| crystal | space group | observed | method | result |
|---|---|---|---|---|
| Al1 Cu1 Nb2 Zn2 | #12 | - | r2SCAN meta-GGA | volumetric mass density 7.71 g/cm^3; E_hull (compound itself excluded from the hull) 7 meV per atom; energy of cohesion 4.17 eV/atom; DOS(EF) 0.41 per eV per atom |
| WTc2Si | Cm | - | r2SCAN meta-GGA | volumetric mass density 11.82 g/cm^3; E_hull (compound itself excluded from the hull) 306 meV per atom; energy of cohesion 6.30 eV/atom; DOS(EF) 0.72 per eV per atom |
| H3 Ni1 Zr1 | #63 | - | r2SCAN meta-GGA | volumetric mass density 6.45 g/cm^3; E_hull (compound itself excluded from the hull) -99 meV per atom; energy of cohesion 3.95 eV/atom; DOS(EF) 0.25 per eV per atom |
| Cu2 La4 O8 S1 Se2 | #68 | - | r2SCAN meta-GGA | volumetric mass density 6.11 g/cm^3; energy of cohesion 5.78 eV/atom |
| Ca2 O4 Ru1 | #55 | - | r2SCAN meta-GGA | volumetric mass density 4.72 g/cm^3; energy of cohesion 5.53 eV/atom |
| Fe1 O1 | #12 | Fe1 O1 (Fm-3m): cohesive energy 932 kJ/mol (heats of formation); Fe1 O1 (wüstite, Fm-3m): density 5.7 g/cm³ | r2SCAN meta-GGA | volumetric mass density 5.37 g/cm^3; E_hull (compound itself excluded from the hull) 183 meV per atom; energy of cohesion 5.00 eV/atom |
| InGa3Te4 | R3m | - | r²SCAN+rVV10 | volumetric mass density 5.47 g/cm^3; E_hull (compound itself excluded from the hull) 18 meV per atom; energy of cohesion 3.12 eV/atom |
| ScWMo2 | Fm-3m | - | r2SCAN meta-GGA | volumetric mass density 10.61 g/cm^3; E_hull (compound itself excluded from the hull) 146 meV per atom; energy of cohesion 5.67 eV/atom; DOS(EF) 0.97 per eV per atom |
| Li3Mn3O8 | C2/c | - | r2SCAN meta-GGA | volumetric mass density 3.93 g/cm^3; E_hull (compound itself excluded from the hull) 62 meV per atom; energy of cohesion 4.70 eV/atom; DOS(EF) 0.18 per eV per atom |
| Ge1 Na2 O24 P6 Sb2 Sr1 | #15 | - | GGA-PBEsol | volumetric mass density 3.66 g/cm^3 |
| Co1 Mn11 N1 P23 | #1 | - | r2SCAN meta-GGA | volumetric mass density 4.78 g/cm^3; E_hull (compound itself excluded from the hull) 94 meV per atom; energy of cohesion 3.79 eV/atom; DOS(EF) 0.12 per eV per atom |
| Rb3Zr2I6Br | C2/c | - | r²SCAN+rVV10 | volumetric mass density 4.53 g/cm^3; E_hull (compound itself excluded from the hull) 55 meV per atom; energy of cohesion 3.44 eV/atom |
| Au8RuV7O32 | Cmm2 | - | r²SCAN+U+rVV10 | volumetric mass density 6.92 g/cm^3 |
| Be1 C1 O3 | #152 | - | r²SCAN+rVV10 | volumetric mass density 2.68 g/cm^3; E_hull (compound itself excluded from the hull) 19 meV per atom; energy of cohesion 6.08 eV/atom |
| Cu1 O6 Y1 Zr2 | #166 | - | r2SCAN meta-GGA | volumetric mass density 5.53 g/cm^3; E_hull (compound itself excluded from the hull) 98 meV per atom; energy of cohesion 6.85 eV/atom |
| B16 W1 Zr7 | #191 | - | DFT-LDA | volumetric mass density 7.13 g/cm^3; E_hull (compound itself excluded from the hull) 21 meV per atom; DOS(EF) 0.19 per eV per atom |